First-principles data

HSE06 predicts that rhombohedral Cs3K2NaP3H3 (R3, No. 146) has an E_mix (ref. CsNaPH and CsKPH, both P3m1) of 0.639 meV/atom.